First-principles data

| compound | space group | theory | calculated widest gap near the Fermi level [eV] | calculated gap between filled and empty levels [eV] |
|---|---|---|---|---|
| Cl6LiRbTe | P312 | DD-r2SCANH | 5.455 | 5.455 |